At the DD-r2SCAN level, the vacancy–C complex (Va$_\text{O}$–C$_\text{O}$) in monoclinic hafnia (3-fold Hf-coordinated O site (mean distance 2.08 Å) and 3-fold Hf-coordinated O site (mean distance 2.08 Å), total magnetic moment 1 μB for q = +3 and 0 μB for q = +2, metastable configuration for q = +2) (remark: it has rearranged away from the named sites; one charge is never the lowest (negative U); such barriers missed their lab check, and real ones can be far lower) shows a classical capture barrier from the configuration-coordinate curves (electron capture at charge +3) of 1.67 eV and a Marcus capture barrier (electron capture at charge +3) of 0.77 eV.